Computed values

| Compound | Method | Magnetic moment per atom [μB per atom] |
|---|---|---|
| minrecordite (CaZn(CO3)2) | HSE06 hybrid DFT | 0.00 |